## Co4AlSiO8 (F-43m, cubic), -2.4% uniaxial strain along [111]
PET-OMat-S (machine-learned potential) results
volume: 10 Å³ per atom